DFT results

Q: What does r2SCAN give for an O atom (bonded to 2 In and 1 Ga; to 2 In, 1 Ga and 1 Zn without the defect; 2.84 Å from the defect) at an O vacancy holding one H (charge +1; as H on metal; the missing O was bonded to 1 In and 2 Ga; nearest metals Ga at 1.8 Å, In at 2.3 Å, Ga at 2.7 Å, In at 3.6 Å and In at 3.6 Å) in amorphous In-Ga-Zn oxide (In:Ga:Zn = 4:1:1) (remark: such values missed their lab check; a learned potential made the glass)?
A: The electric quadrupole coupling constant C_Q of the O-17 nucleus is 4.31 MHz and the EFG asymmetry parameter η is 0.87.

Q: What does r2SCAN give for an O atom (bonded to 1 Ga and 3 Zn; 3.73 Å from the defect) at an O vacancy (charge +2; the missing O was bonded to 1 Ga and 3 Zn; nearest metals Zn at 2.1 Å, Ga at 2.3 Å, Zn at 2.5 Å, Zn at 2.6 Å and Zn at 3.1 Å) in a-InGaZnO (In:Ga:Zn = 1:3:6) (remark: such values missed their lab check; a learned potential made the glass; includes a lasting rearrangement of the glass)?
A: The electric quadrupole coupling constant C_Q of the O-17 nucleus is 4.89 MHz and the EFG asymmetry parameter η is 0.13.

Task: estimate the HSE06 on r²SCAN geometries result for an O atom (bonded to 1 Ga and 3 Zn; 2.70 Å from the defect) at an O vacancy (charge 0; the missing O was bonded to 2 Ga and 2 Zn; nearest metals Ga at 1.4 Å, Ga at 1.6 Å, Zn at 2.3 Å, Zn at 2.8 Å and Zn at 2.9 Å) in gallium zinc oxide (amorphous, 1 Ga per 1 Zn) (remark: such values missed their lab check; a learned potential made the glass).
Answer: electric quadrupole coupling constant C_Q of the O-17 nucleus 2.40 MHz

Task: estimate the LAK on r²SCAN geometries result for an O atom (bonded to 2 Ga and 1 Zn; 3.33 Å from the defect) at an O vacancy (charge +2; the missing O was bonded to 2 In and 1 Ga; nearest metals Ga at 1.9 Å, In at 2.2 Å, In at 2.2 Å, In at 3.4 Å and In at 3.8 Å) in a-InGaZnO (In:Ga:Zn = 3:1:1) (remark: such values missed their lab check; a learned potential made the glass; includes a lasting rearrangement of the glass).
Answer: electric quadrupole coupling constant C_Q of the O-17 nucleus 3.96 MHz